Computed values

the aqueous equilibrium [La(OH)3(H2O)4] ⇌ [La(OH)4(H2O)]⁻ + 2 H2O + H⁺ | ωB97M-V/C-PCM//B3LYP-D4 with no outer waters and a literature proton hydration energy (remark: the same calculation in ωB97M-V/SMD missed its lab check) | −log₁₀ K$_{a}$ (T = 25 °C): 11.2
β-Si3N4(0001) with 6.0 NH2 and 6.0 NH per nm², band of the scissor of NH2 bonded to Si (one mode per cell) at the reacting site after the step N-HfCl3* + NH3 → N-HfCl2(NH2)* + HCl (earlier: HfCl4 binds at N-H and loses Cl as HCl), 1.5 nm² cell | DFT-PBEsol (remark: not checked against measurements; the product may have lower forms; rough, from few k-points) | sum of the two in-plane components of the infrared intensity per cell: 19 km/mol